Simulation summary

r²SCAN+rVV10 run on amorphous SiO₂ surface carrying 4.1 × 10¹⁴ OH/cm², gain peak (mostly the O-H stretch of OH bonded to Hf) in the infrared difference spectrum (after less before, reacting groups only, field normal to the surface, 20 cm-1 line width) of the step O-H* + O-Hf(OH)3* → (O)2Hf(OH)2* + H2O (earlier: HfCl4 binds at O-H and loses Cl as HCl, then H2O replaces the grafted group's Cl with OH, releasing HCl (three times)), 1.5 nm² surface cell (remark: such values missed their lab check in r2SCAN+rVV10; one small patch, and a learned potential made the glass; the product may have lower forms) finished: harmonic frequency ω = 3918 cm^-1
r²SCAN-D4//ωB97X-D3(BJ) run on gas-phase ligand exchange Rh(hfac)(CO)₂ + AlCl₃ → RhCl(CO)₂ + Al(hfac)Cl₂, hfac: hexafluoroacetylacetonate (remark: not checked against measurements) finished: enthalpy change of the reaction at 298 K = -25.2 kJ/mol
DFT-LDA run on Li and Al co-doped wurtzite ZnO (16.7% and 16.7% of cation sites, respectively), zero stress, single Zn₃₂Li₈Al₈O₄₈ SQS, homogeneous polarization switching via the nonpolar h-BN-like phase (remark: not checked against measurements) finished: ferroelectric switching barrier = 69.5 meV per formula unit, end-point energy difference of the switching path (final minus initial) at fixed dopant arrangement = 3.5 meV per formula unit, ½ΔP on switching, c-axis component = 89.4 μC/cm²
r²SCAN with a full core hole run on low-density amorphous InGaZnO₄ (4.75 g/cm³), O atom (neighbours Zn at 2.01 Å (which has 4 O), Ga at 2.02 Å (3 O), In at 2.21 Å (5 O), In at 2.21 Å (4 O); 2.51 Å from the defect) at an O vacancy (charge 0; the missing O was bonded to 2 In and 1 Ga; nearest metals Ga at 1.4 Å, In at 1.7 Å, In at 2.3 Å, Ga at 3.3 Å and Zn at 3.8 Å) (remark: such values missed their lab check; a learned potential made the glass) finished: O K-edge XANES onset shift (same atom, with defect minus without) = -0.79 eV, O K-edge NEXAFS centroid shift referenced to the same atom without the defect = -0.31 eV